Computed values

According to rev-vdW-DF2//r²SCAN+rVV10, the ligand transfer F* + AlCl2(CH3) → Cl* + AlFCl(CH3), which hands Cl to a top Mg atom (originally bonded to 5 F) on MgF2(110) (1.58 nm² cell) (remark: r2SCAN+rVV10 missed its lab check on barriers; no saddle was found; the ligand ends on another atom) has an activation energy E_a, referenced to the adsorbed state of 2.09 eV.
According to r²SCAN+rVV10, the etch step (*As)2(*AsF)GaF → the surface without it + GaF(g) (GaF leaving; once the site has reacted with 1 F2) on GaAs(110) (clean surface) (lateral cell size: 1.35 nm²) (remark: a structure isn't fully relaxed; it's only for a move to another site; the saddle may be that of another motion; charges from the smooth valence density) has a Bader charge of the reacting Ga atom at the transition state of 0.89 e.
At the TASK level, an interstitial O atom close to the interface of a-Al2O3 with bixbyite-type In2O3(001) (layer: amorphous Al2O3, distance from interface 1: 5.0 Å, bonded atoms: 2 Al + 1 O (charge 0), 3 Al (charge -2)) (remark: one site in one model; its depth differs with its charge; the same calculation in HSE06 missed its lab check) shows a Hubbard U of the defect level, U_eff, with q = -1 as the middle charge state of -0.08 eV.
According to hybrid DFT (HSE06), a gallium vacancy near the interface of SiO2 with the two polar faces of Al0.25Ga0.75N (IF 1, metal-face (0001) Al0.25Ga0.75N against SiO2, depth 5.8 Å in Al0.25Ga0.75N, NN: 4 N) (remark: one site in one model; the defect moves or rebonds away from this site) has a net magnetic moment (spin only) in charge state +4 of 1 Bohr magnetons, a minimum nitrogen–nitrogen separation across the vacancy in the +4 charge state of 1.26 Å and a largest Hirshfeld-projected spin on any one atom, an N atom, charge state +4 of 0.76 Bohr magnetons.